We ran r2SCAN meta-GGA on TaNb5C6 in R32, rhombohedral (-1% biaxial strain in the (0001) plane) and found that its length of lattice vector a is 6.343 angstrom, its lattice parameter c is 13.37 angstrom, its ρ is 7.676 g/cm3, its average nearest-neighbor distance is 2.112 angstrom, its minimum first-shell distance around C is 2.107 angstrom and its longest center-to-vertex distance in the C coordination polyhedron is 2.236 angstrom. We ran DFT (PBEsol) on SnGe4Si7 in Cm (-3% biaxial strain in the (010) plane) and found that its length of lattice vector a is 14.24 angstrom, its unit-cell edge length b is 4.016 angstrom, its lattice parameter c is 9.164 angstrom, its ρ is 3.996 g/cm3, its average nearest-neighbor distance is 2.358 angstrom and its minimum first-shell distance around Si is 2.297 angstrom. When ordered Al0.5Ga0.5N in P3m1, trigonal (P3m1 order with 50% unlike pairs) is calculated with r2SCAN meta-GGA, the length of lattice vector a is 3.145 angstrom, the lattice parameter c is 10.19 angstrom, the ρ is 4.743 g/cm3 and the average nearest-neighbor distance is 1.905 angstrom. We ran r2SCAN meta-GGA on CsIrS2 in P6_3/mmc, hexagonal and found that its length of lattice vector a is 3.761 angstrom, its lattice parameter c is 14.60 angstrom, its ρ is 7.228 g/cm3 and its average nearest-neighbor distance is 2.661 angstrom. When BiSnPS6 in R3, rhombohedral (+3% biaxial strain in the (0001) plane) is calculated with r2SCAN+D3(BJ), the length of lattice vector a is 6.439 angstrom, the lattice parameter c is 16.82 angstrom, the ρ is 4.545 g/cm3, the average nearest-neighbor distance is 2.364 angstrom, the minimum first-shell distance around S is 2.257 angstrom and the longest center-to-vertex distance in the S coordination polyhedron is 2.288 angstrom. When Mo2CrRuN4 in P-3m1 (P-3m1 order with 18% unlike pairs) is calculated with r2SCAN meta-GGA, the length of lattice vector a is 2.835 angstrom, the lattice parameter c is 10.92 angstrom, the ρ is 8.759 g/cm3 and the average nearest-neighbor distance is 2.107 angstrom. We ran r2SCAN meta-GGA on CaAuGa6 in P4/mmm, tetragonal (at 10 GPa) and found that its length of lattice vector a is 4.131 angstrom, its lattice parameter c is 8.159 angstrom, its ρ is 7.818 g/cm3, its average nearest-neighbor distance is 2.547 angstrom, its minimum first-shell distance around Ca is 3.148 angstrom and its longest center-to-vertex distance in the Ca coordination polyhedron is 3.296 angstrom. When Ta3V3N10 in Amm2, orthorhombic (-0.5% biaxial strain in the (001) plane) is calculated with r2SCAN meta-GGA, the length of lattice vector a is 9.914 angstrom, the unit-cell edge length b is 3.816 angstrom, the lattice parameter c is 9.906 angstrom, the ρ is 7.406 g/cm3, the average nearest-neighbor distance is 1.905 angstrom and the minimum first-shell distance around Ta is 1.985 angstrom. We ran HSE06+D3 on C14H12N2Se4 in P-1, triclinic (at 2 GPa) and found that its length of lattice vector a is 4.318 angstrom, its unit-cell edge length b is 8.889 angstrom, its lattice parameter c is 9.301 angstrom, its ρ is 2.515 g/cm3, its average nearest-neighbor distance is 1.212 angstrom and its mean distance between the Se site and its first-shell neighbors is 1.827 angstrom. We ran r2SCAN+D3(BJ) on C2H7ClN4O5 in P21/c and found that its length of lattice vector a is 8.029 angstrom, its lattice parameter c is 9.521 angstrom, its ρ is 1.922 g/cm3, its average nearest-neighbor distance is 1.167 angstrom, its conventional unit-cell parameter β is 106.2 deg and its minimum first-shell distance around H is 1.009 angstrom. We ran r2SCAN meta-GGA on Nb5MoSn2 in P-4m2, tetragonal (-3% biaxial strain in the (001) plane) and found that its length of lattice vector a is 5.098 angstrom, its lattice parameter c is 5.392 angstrom, its ρ is 9.452 g/cm3, its average nearest-neighbor distance is 2.630 angstrom, its minimum first-shell distance around Nb is 2.480 angstrom and its longest center-to-vertex distance in the Nb coordination polyhedron is 3.285 angstrom. When Cu3AuAg2Zn8 in Pm, monoclinic (at 10 GPa) is calculated with r2SCAN meta-GGA (remark: doubtful: the cell's symmetry or starting geometry may have kept it from a lower structure), the length of lattice vector a is 6.512 angstrom, the unit-cell edge length b is 4.170 angstrom, the lattice parameter c is 7.324 angstrom, the ρ is 10.05 g/cm3, the average nearest-neighbor distance is 2.473 angstrom and the minimum first-shell distance around Zn is 2.405 angstrom. We ran r2SCAN meta-GGA on SrLa2Pd9 in R-3m, rhombohedral (at 4 GPa) and found that its length of lattice vector a is 5.393 angstrom, its lattice parameter c is 26.78 angstrom, its ρ is 9.773 g/cm3, its average nearest-neighbor distance is 2.785 angstrom, its minimum first-shell distance around Sr is 3.114 angstrom and its longest center-to-vertex distance in the Sr coordination polyhedron is 3.681 angstrom. We ran HSE06 hybrid DFT on lithium tetraselenophosphate (Li3PSe4) in Pmn2_1, orthorhombic and found that its length of lattice vector a is 8.186 angstrom, its unit-cell edge length b is 6.926 angstrom, its lattice parameter c is 6.545 angstrom, its ρ is 3.291 g/cm3, its average nearest-neighbor distance is 2.323 angstrom and its minimum first-shell distance around P is 2.205 angstrom. We ran DFT (PBEsol) on TiPt2CoGe2 in P-6m2, hexagonal (at 6 GPa) and found that its length of lattice vector a is 4.265 angstrom, its lattice parameter c is 5.253 angstrom, its ρ is 12.89 g/cm3, its average nearest-neighbor distance is 2.515 angstrom, its minimum first-shell distance around Co is 2.462 angstrom and its longest center-to-vertex distance in the Co coordination polyhedron is 2.789 angstrom. We ran r2SCAN meta-GGA on Ti3PtSi4 in Pm, monoclinic (-0.75% uniaxial strain along [001]) and found that its length of lattice vector a is 4.932 angstrom, its unit-cell edge length b is 3.722 angstrom, its lattice parameter c is 6.411 angstrom, its ρ is 6.365 g/cm3, its average nearest-neighbor distance is 2.468 angstrom and its minimum first-shell distance around Si is 2.422 angstrom.